LDA gives orthorhombic CoCuSnTe₄ in Imma (remark: doubtful: it includes the strain energy of another functional's geometry) an energy of formation of -0.04 eV per atom.